First-principles data

Calculations on a sheet of GeSb2Se4 with HSEsol (remark: doubtful) yield an ionization energy of 5.16 eV.